DFT results

[r2SCAN+rVV10] Ag2F11TaXe [P1]: energy of formation = -2.02 eV per atom
[DFT (r2SCAN)] Ir3O5 [P21/c]: energy of formation = -0.80 eV per atom
[r2SCAN+rVV10] RuSb6Y3 [Pbcm]: energy of formation = -0.81 eV per atom
[DFT (r2SCAN)] Cr3NPt [P-4m2]: energy of formation = -0.52 eV per atom
[r2SCAN+rVV10] AuInMgSe2 [P21/m]: energy of formation = -0.80 eV per atom
[DFT (r2SCAN)] In4O5W [P21]: energy of formation = -1.49 eV per atom
[DFT (r2SCAN)] Al2B [P2/m]: energy of formation = 0.01 eV per atom
[DFT (r2SCAN)] Cu2O5PtRu [P-1]: energy of formation = -0.83 eV per atom
[DFT (r2SCAN)] Al2Ge2Sr [I4/mmm]: energy of formation = -0.41 eV per atom
[r2SCAN+U+rVV10] BiFe3O6 [Pna21]: energy of formation = -1.58 eV per atom
[DFT (r2SCAN)] Cr8Cu2S16TiZn [P-4m2]: energy of formation = -1.03 eV per atom
[r2SCAN+rVV10] Ag12Au3Cl2PdTe6 [R32]: energy of formation = -0.10 eV per atom
[DFT (r2SCAN)] ZnMnO2 [P3m1]: energy of formation = -1.75 eV per atom
[DFT (r2SCAN)] InTaO2 [P21/m]: energy of formation = -2.10 eV per atom
[r2SCAN+rVV10] La2RhSe6Zn [P21/c]: energy of formation = -1.44 eV per atom
[r2SCAN+rVV10] ordered Ge0.5Si0.5Se2 [I-4c2]: energy of formation = -0.40 eV per atom
[DFT (r2SCAN)] Al6Ge [Amm2]: energy of formation = 0.03 eV per atom
[r2SCAN+rVV10] HgNiSe2 [C2/m]: energy of formation = -0.25 eV per atom
[DFT (r2SCAN)] Mn3NiTiZr [R3m]: energy of formation = -0.24 eV per atom
[DFT (r2SCAN)] Ga2Mg2O3 [P2/m]: energy of formation = -2.15 eV per atom
[DFT (r2SCAN)] Ti2TaCN2 [Immm]: energy of formation = -1.45 eV per atom
[DFT (r2SCAN)] Mo3N4 [P-31m]: energy of formation = -0.50 eV per atom
[r2SCAN+rVV10] Ir3Ni4SeTa2 [Cmmm]: energy of formation = -0.14 eV per atom
[DFT (r2SCAN)] Cu2TiAl [Fm-3m]: energy of formation = -0.34 eV per atom